{"compound": "α-Al2O3(0001) bearing 15.3 bridging OH per nm² (hydroxylated)", "system": "reaction O-GaEt2* + H2O → O-GaEt(OH)* + C2H6 (co-reactant's ligand exchange; following O-H* + GaEt3 → O-GaEt2* + C2H6; the grafted Ga is bonded to one O and one OH of the surface), 1.37 nm² surface cell", "method": "RPBE//r2SCAN+rVV10", "remark": "r2SCAN+rVV10 missed its lab check on barriers", "E_act (adsorbed reactants → TS) [eV]": 0.95, "E(TS) − E(separated reactants) [eV]": 0.75, "E(TS) − E(adsorbed products) [eV]": 1.97}
{"compound": "atomic H adlayer on Ir(100)", "system": "1.19 nm² surface supercell", "method": "harmonic free energies on RPBE//rev-vdW-DF2", "remark": "rough, and ignores reactions", "equilibrium adsorbate coverage at 200 °C, p(H2) = 10 Pa [per nm²]": 13.4, "equilibrium adsorbate coverage at 300 °C, p(H2) = 10 Pa [per nm²]": 0.0, "equilibrium adsorbate coverage at 400 °C, p(H2) = 10 Pa [per nm²]": 0.0}
{"compound": "amorphous gallium-zinc oxide (1:1 Ga:Zn)", "system": "O atom (bonded to 2 Ga and 2 Zn; 2.77 Å from the defect) at an O vacancy holding one H (charge +1; as H on metal; the missing O was bonded to 1 Ga and 3 Zn; nearest metals Zn at 2.0 Å, Zn at 2.0 Å, Ga at 2.1 Å, Zn at 2.1 Å and Ga at 3.2 Å)", "method": "r2SCAN", "remark": "such values missed their lab check; a learned potential made the glass", "NQCC C_Q for ¹⁷O [MHz]": 2.02, "electric field gradient asymmetry parameter": 0.45}
{"compound": "(110)-stacked superlattice of MgO and ZnO, both in the sodium chloride structure", "system": "alternating 2 and 2 cation planes, zero stress", "method": "r2SCAN+rVV10", "remark": "not checked against measurements", "energy with respect to 0.5 rock-salt MgO + 0.5 wurtzite ZnO [meV per formula unit]": 72.1}
{"compound": "hydroxylated bixbyite In2O3(111) (3.4 bridging OH nm⁻²)", "system": "reaction O-SnMe3* + H2O → O-SnMe2(OH)* + CH4 (co-reactant's ligand exchange; following O-H* + SnMe4 → O-SnMe3* + CH4; the grafted Sn is bonded to one O of the surface), surface cell area 1.78 nm²", "method": "r2SCAN+rVV10", "bond distance of the new Sn-O bond in the product state [Å]": 1.98, "bond distance of the new H-O bond in the product state [Å]": 0.97}
{"compound": "alpha-cristobalite SiO2 (101) surface carrying 4.9 × 10¹⁴ single silanols/cm²", "system": "band of the Mo-N stretch of NH2 bonded to Mo (mixed with the motion of the slab's own bonds; one mode per cell) at the reacting site after the step O-MoOCl3* + NH3 → O-MoOCl2(NH2)* + HCl (earlier: MoOCl4 binds at O-H and loses Cl as HCl), 1.6 nm² supercell", "method": "r2SCAN+rVV10", "remark": "the product may have lower forms; less sure, as it couples to atoms that were held", "share of the assigned vibration in the band [%]": 61}
{"compound": "AbC–AbbA-stacked parallel van der Waals heterobilayer of GaSe-type AlS on HfS2", "system": "stacking sequence read from the bottom up, capital letters denote anions, lattice-matched by strain", "method": "rev-vdW-DF2 with spin-orbit coupling", "remark": "not checked against measurements", "calculated energy gap [eV]": 0.97}
{"compound": "amorphous indium-gallium oxide (1:5 In:Ga)", "system": "O atom (neighbours Ga at 1.86 Å (which has 4 O), Ga at 1.92 Å (5 O), In at 2.12 Å (5 O); 3.59 Å from the defect) at an O vacancy (charge 0; the missing O was bonded to 1 In and 2 Ga; nearest metals Ga at 1.5 Å, In at 1.8 Å, Ga at 2.3 Å, Ga at 3.2 Å and Ga at 3.4 Å), 1 eV smearing, energy calibration from the experimental ZnO peak position", "method": "LAK with a full core hole on r2SCAN geometries", "remark": "such values missed their lab check; a learned potential made the glass", "O K-edge onset energy (σ = 0.25 Mb) [eV]": 532.47, "centre of gravity of the oxygen K-edge X-ray absorption spectrum over 528–548 eV [eV]": 538.64, "oxygen K-edge absorption peak energy (1st of 3 peaks) [eV]": 533.9, "photon energy of O K-edge absorption peak 2 of 3 [eV]": 537.9, "E_peak (O K-edge absorption, peak 3 of 3) [eV]": 541.8}
{"compound": "an O vacancy with added 2 H near the interface of Si4O5N2 on Si(001)", "system": "0.6 Å into the Si from interface 2", "method": "HSE06", "remark": "one site in one model; a metastable level; this method missed its lab check", "defect level (+2/+1) above EV of silicon [eV]": 0.58}
{"compound": "molybdenum mononitride", "space_group": "#62", "system": "point defect S_i, competing low-energy geometry, S_N plus the kicked-out N in an off-lattice position, S coordination: 6 Mo + 6 N, d(S–nearest ideal N site) = 0.06 Å", "method": "r2SCAN", "remark": "not checked against measurements; the small cell strains the interstitial, raising its energy", "energy above the r2SCAN ground-state configuration (S coordinated by 6 Mo and 7 N, host N displaced from its lattice position, ZPE not included) [eV]": 0.03}
{"compound": "AlP:C (F-43m, N_C = 3.8×10²⁰ cm⁻³, 1.56% of P sites)", "system": "neutral dopants on a regular lattice, r2SCAN cell of the dopant-free crystal, SOC off", "method": "r2SCAN", "remark": "not checked against measurements", "hole–dopant scattering potential (rms matrix element × cell volume) for states 0.50 Å⁻¹ apart and 0.12 eV from the band edge [eV Å³]": 11}
{"compound": "ordered In0.25Al0.75As", "space_group": "#215", "system": "point defect Cd_In, chemically ordered alloy", "method": "DD-RSH-CAM", "remark": "this method missed its lab check", "q_max (stable charge states) [e]": 0.00, "lowest stable defect charge state [e]": -1}
{"compound": "silicon carbide", "space_group": "#186", "system": "Ta_Si at a 90° Si-core Shockley partial on the (0001) basal plane, 4H polytype, Burgers vector 1/3⟨1-100⟩, line along ⟨11-20⟩, glide plane (0001), core structure: glide set, with the single-period reconstruction, one defect per 12.3 Å of line", "method": "r2SCAN", "remark": "this method missed its lab check in Si", "segregation energy to the dislocation for charge state +1, sign chosen so that positive means attraction [eV]": 0.83, "segregation energy to the dislocation for charge state 0, sign chosen so that positive means attraction [eV]": 1.41}
{"compound": "GaAlAs2 (space group P-4m2) in which Be replaces 3.12% of the Al atoms (3.4×10²⁰ cm⁻³)", "system": "ordered alloy, periodically repeated neutral dopants, lattice constants fixed at the undoped r2SCAN values, no SOC", "method": "LAK on r2SCAN geometries", "remark": "the same calculation in HSE06 missed its lab check", "optical band gap widening of the undoped host with the same number of holes in the rigid-band model [eV]": 0.153, "optical m* (undoped host, RBA, same hole density p) [m₀]": 0.483, "unscreened intraband plasma energy ħω_p of the dopant-free host with the Fermi level rigidly shifted to the same hole density [eV]": 0.988}
{"compound": "diamond (carbon)", "system": "point defect Zn_i", "method": "DD-RSH-CAM", "remark": "a lower state may be missing; not converged with the cell's size; this method missed its lab check", "transition level ε(−/0) measured from the VBM [eV]": 2.84, "transition level ε(−/0) measured down from the CBM [eV]": 2.72, "transition level ε(2−/−) measured from the VBM [eV]": 5.01, "transition level ε(2−/−) measured down from the CBM [eV]": 0.55}
{"compound": "gas-phase ligand-exchange reaction InCl3 + Ga(CH3)3 → In(CH3)Cl2 + Ga(CH3)2Cl", "method": "ωB97X-D3(BJ)", "interatomic distance R(In-C) of the newly created bond in the first product [Å]": 2.11, "Mayer bond order between the newly bonded In and C atoms in the first product": 1.08, "Hirshfeld stockholder charge on the first product's indium atom [e]": 0.64, "new Ga–Cl bond length in the second product [Å]": 2.17, "Ga-Cl Mayer BO (bond formed, product 2)": 1.04, "partial atomic charge of gallium in the second product (Hirshfeld method) [e]": 0.53}
{"compound": "the aqueous cleavage of the Si-O bond of Si(CH3)2F-OSiH3 (a cluster model of a low-k organosilicate) by water", "system": "3 further explicit waters, in pure water, associative path", "method": "r2SCAN-D4/SMD//B3LYP-D4", "remark": "this method missed its lab check", "G(first intermediate, adduct) − G(separated reactants) at 25 °C [kJ mol⁻¹]": 86.3, "Gibbs free energy of the second intermediate (adduct) relative to the separated reactants at 25 °C [kJ mol⁻¹]": 87.0}
{"compound": "beta-gallium oxide", "space_group": "#12", "system": "nearest-neighbor In_Ga–O_i pair, charge -1, spin 1/2, on the Ga site with 6 O at a mean 2.00 Å, about C1 symmetry, nucleus: O with 2 Ga at 2.02 to 2.10 Å, 2 O at 2.15 to 2.16 Å and 1 In at 2.29 Å, part of the defect and with the most spin", "method": "r2SCAN on HSE06 geometries", "remark": "this charge is never the stable one; in a test radical the isotropic part was over 25% off the all-electron value", "¹⁷O isotropic hyperfine coupling constant [MHz]": -80.2, "¹⁷O anisotropic HFCC A_aniso (A∥ = A_iso + 2A_aniso) [MHz]": -106}
{"compound": "Ni(CH2CHCH2)2(ads) → Ni(CH2CHCH2)(CH2CCH2)(ads) + H(ads) on Si-terminated NiSi2(111), N(CH3)2-precovered at 2.6 nm⁻²", "system": "1.15 nm² surface supercell", "method": "RPBE//rev-vdW-DF2", "remark": "the barrier may be too low, as DFT didn't follow the whole path", "saddle-point energy with respect to the gaseous reactant [eV]": 1.63, "transition-state destabilisation relative to the clean surface, both energies referenced to the gas (positive = less stable) [eV]": 1.74}
{"compound": "silicon", "system": "nearest-neighbor Ga_Si–V_Si pair, energetically preferred configuration in each charge state", "method": "HSE06", "shift of the defect formation energy on -1.5% hydrostatic volume change, q = +1, Fermi level pinned at the valence band maximum [meV]": -48, "shift of the defect formation energy on +1.5% hydrostatic volume change, q = +1, Fermi level pinned at the valence band maximum [meV]": 17, "ΔEf at +2% biaxial strain in the (001) plane, lowest-energy defect orientation, q = +1, EF = E_VBM [meV]": 132, "strain-induced shift in formation energy for the lowest-energy defect orientation, uniaxial stress along [110], -1% strain, q = +1, EF = E_VBM [meV]": 35, "strain-induced shift in formation energy for the lowest-energy defect orientation, uniaxial stress along [110], +1% strain, q = +1, EF = E_VBM [meV]": 39}
{"compound": "gaseous ZrBr", "system": "name: zirconium monobromide", "method": "binary-encounter-Bethe (BEB) theory on Hartree-Fock orbitals with an ωB97M-V threshold", "remark": "not checked against measurements; a ground state's spin is unsure", "total electron-impact ionization cross section at 8 eV [Å²]": 0.822, "total electron-impact ionization cross section at 10 eV [Å²]": 2.02, "total electron-impact ionization cross section at 12 eV [Å²]": 3.31, "total electron-impact ionization cross section at 15 eV [Å²]": 5.53, "total electron-impact ionization cross section at 20 eV [Å²]": 8.06, "total electron-impact ionization cross section at 30 eV [Å²]": 10.4}
{"compound": "monoclinic ZrO2", "space_group": "P21/c", "system": "Mo on Zr's site, charge +1, spin 1/2, about C1 symmetry", "method": "r2SCAN on HSE06 geometries", "sum of Mo atomic spin populations [electrons]": 0.81, "sum of O atomic spin populations [electrons]": 0.16, "sum of Zr atomic spin populations [electrons]": 0.04}
{"compound": "amorphous GeSe", "system": "reaction Ge-Se + H2 → Ge-H + H-Se of one molecule with one Ge-Se bond, at one 2.52 Å bond picked as typical, with the attacked Ge bonded to 3 Se, and the leaving Se to 2 Ge at an angle of 109° to the bond", "method": "transition-state theory on r2SCAN+rVV10", "remark": "not checked against measurements; a learned potential made the glass; the attacked bond doesn't fully break; includes a lasting rearrangement of the glass; no tunnelling or back reaction", "log10 of the number of reactions per bond per second at 400 °C when equilibrated with the gas at 1 bar": -5.2, "log10 of the number of reactions per bond per second at 900 °C when equilibrated with the gas at 1 bar": 0.2}
{"compound": "(Zn, O)-codoped rock-salt AlN with 4.17% of the cations replaced by Zn and 4.17% of the anions by O", "system": "unstressed, disorder represented by a single Al46Zn2N46O2 quasirandom cell", "method": "HSE06 on r2SCAN+rVV10 geometries", "remark": "the same calculation in r2SCAN+rVV10 missed its lab check", "energy referenced to the wurtzite polymorph [meV per formula unit]": 309.6}